PBE0-D3(BJ)/SMD//B3LYP-D4 predicts that In–As bond cleavage in In(OH)₂(H₂O)-AsH₂ (a cluster model of InAs) by HF in aqueous solution (6 extra explicit H2O, [etchant] = 1 M, incoming ligand coordinates to the metal first) (remark: this method missed its lab check; the metal has fewer neighbors than in many solids, so may react far more easily than its film; the metal may hold too few waters; ωB97M-V's barriers on metals are below measured ones) has a largest free energy barrier at 25 °C measured from the reactants or any preceding on- or off-pathway minimum of 84.7 kJ mol⁻¹ and a log₁₀(k_TST/s⁻¹) per bond (25 °C, [etchant] = 1 M) of -2.0.

r2SCAN+rVV10 predicts that the reaction B-N + HCl → B-Cl + H-N of one molecule with one B-N bond in sp²-bonded amorphous BN (at one 1.51 Å bond selected for low product energy, attacked B coordinated by 3 N, leaving N by 3 B, B–N–B angles of 105° and 135° to the breaking bond) (remark: this method missed its lab check on reaction energies; the glass is a bond-switching model; the molecule splits at another bond first) has a reaction Gibbs energy at 25 °C and 1 bar partial pressure of each gas of -1.89 eV, a reaction Gibbs energy at 400 °C and 1 bar partial pressure of each gas of -1.28 eV and a reaction Gibbs energy at 900 °C and 1 bar partial pressure of each gas of -0.49 eV.

r2SCAN on HSE06 geometries gives the F_{O}–Ge_{Zr} pair in m-zirconium oxide (charge 0, spin 1/2, on the O site with 3 Zr at a mean 2.09 Å, about C1 symmetry, nucleus: O with 3 Zr at 2.11 to 2.19 Å, 2.43 Å from the atom with the most spin) (remark: this charge is never the stable one) a ¹⁷O nuclear quadrupole coupling e²Qq/h of -0.53 MHz and a site spin magnetisation (Voronoi-cell integration) of 0.057 electrons.

optB86b-vdW on r2SCAN geometries gives interstitial molybdenum (Moᵢ) diffusion in HfB₂ (hafnium diboride) (space group P6/mmm, hexagonal) (remark: not checked against measurements) a relative energy of the true interstitial configuration, referenced to the most stable configuration with the atom on a host site of 1.07 eV.